Simulation summary

When the reaction O-H* + Ta(NMe2)5 → O-Ta(NMe2)4* + HNMe2 (first ligand exchange) on hydroxylated wurtzite ZnO(0001) with 5.6 bridging OH/nm² (1.08 nm² cell) is calculated with HSE06-D3(BJ)//r²SCAN+rVV10 (remark: r2SCAN+rVV10 missed its lab check on barriers; the path ends above the lowest product, and the step's own rise may be far lower; the polar slab has an unscreened field), the overall energy barrier including desorption (largest rise from any state to a later one) is 1.15 eV.

When a surface Ni atom (bonded to 4 Si, and to I of the adsorbate; 0.2 Å above the adsorbate-free surface's top heavy atom; one of 2 alike) beside reacted HfI4 (split into HfI2 (on Ni and Si), I (on Ni) and I (on Si)) on bare NiSi(010), in the setting Pnma, whose b is the shortest axis (coverage 0.89 per nm²) is calculated with r²SCAN ΔSCF on r²SCAN+rVV10 geometries (remark: its lab check passed, but had no case like this; the thin slab distorts; the surface is metastable, as it has a lower form; other products may be lower), the Ni 2p3/2 core-level shift with respect to the substrate line is -0.84 eV, the Ni 2p3/2 core-level shift excluding final-state screening, relative to the same line of the substrate is -0.84 eV and the ΔBE_final(Ni 2p3/2) vs. substrate peak is 0.00 eV.

When iPrOH adsorbed on fluorinated rutile SnO2(110), with 4.7 terminal F and 4.7 bridging F per nm² (coverage 0.78 per nm², intact) is calculated with r²SCAN+rVV10, the E_def(surface) is 0.96 eV, the adsorbate contribution to the deformation energy is 0.13 eV, the interaction energy (E_int) of the distorted fragments, adsorbate and surface is -2.12 eV and the nonlocal dispersion component of E_ads is -0.35 eV.

When a defect pair of lithium replacing magnesium and lithium replacing magnesium in magnesia (MgO) (charge 0, spin 1, about D2h symmetry, nucleus: Mg with 6 O at 2.07 to 2.12 Å, 2.12 Å from the atom with the most spin, mean of 4 alike) is calculated with DD-PBE0 on HSE06 geometries (remark: HSE06, which gave the structure, may spread the hole too far; the isotropic part lacks core polarization), the A_iso(²⁵Mg) is 1.15 MHz and the b(²⁵Mg) = (A∥ − a)/2 is -0.12 MHz.